* periclase (magnesium monoxide), Re substituting for Mg (Re<sub>Mg</sub>), spin-3/2 center with net charge +2 and approximately cubic (O<sub>h</sub>) symmetry: HSE06 N↑ − N↓ summed over all Mg atoms 0.03 electrons, N↑ − N↓ summed over all O atoms 0.72 electrons, N↑ − N↓ summed over all Re atoms 2.25 electrons